Computed values

## Ba2TiS4 (Pnma)
r²SCAN+rVV10 results
energy above the convex hull: 0.0 meV per atom
cohesive energy of the solid: 5.24 eV atom⁻¹
density: 3.92 g cm⁻³

## monoclinic LiOH·H$_2$O (C2/m, #12)
r²SCAN+rVV10 results
energy above the convex hull: 0.0 meV per atom
cohesive energy of the solid: 3.78 eV atom⁻¹
density: 1.59 g cm⁻³
observed: density 1510 kg/m³, or 1.51 g/cm³ (monoclinic, 298 K)

## orthorhombic Cs$_2$VS$_3$ (Cmcm, #63)
r²SCAN+rVV10 results
energy above the convex hull: 27 meV per atom
cohesive energy of the solid: 4.03 eV atom⁻¹
density: 3.83 g cm⁻³

## orthorhombic indium monochloride (InCl) (Cmcm, #63)
r²SCAN+rVV10 results
energy above the convex hull: 7 meV per atom
cohesive energy of the solid: 2.98 eV atom⁻¹
density: 4.44 g cm⁻³
observed: density 4.18 g/cm³ (red form); InCl (P213): cohesive energy 2.95 eV per atom

## tetragonal LaYCu$_2$O$_2$Se$_2$ (P4mm, #99)
DFT-r2SCAN results
energy above the convex hull: 19 meV per atom
cohesive energy of the solid: 5.51 eV atom⁻¹
density: 6.55 g cm⁻³

## orthorhombic CuVO$_4$ (Imma, #74)
r²SCAN+rVV10 results
energy above the convex hull: 83 meV per atom
cohesive energy of the solid: 5.09 eV atom⁻¹
density: 4.67 g cm⁻³

## monoclinic InF$_2$ (C2/c, #15)
DFT-r2SCAN results
energy above the convex hull: 0.0 meV per atom
cohesive energy of the solid: 3.88 eV atom⁻¹
density: 5.13 g cm⁻³
observed: InF2 (phase not stated): density 6.1 g/cm³

## triclinic Na$_2$Pd(SeO$_4$)$_2$ (P-1, #2)
DFT-r2SCAN results
energy above the convex hull: 11 meV per atom
cohesive energy of the solid: 3.70 eV atom⁻¹
density: 3.76 g cm⁻³